Calculated properties

rev-vdW-DF2 predicts that decomposition of adsorbed RuH(PF2) to adsorbed RuH and adsorbed PF2 on the Ru(0001) surface has a Ru-P distance in the transition state (breaking bond) of 3.23 Å, a magnitude of the transition state's imaginary frequency (rigid slab) of 110 cm-1, a net Bader charge on the adsorbate in the transition state of -0.31 e and a zero-point correction to the forward barrier of -0.06 eV.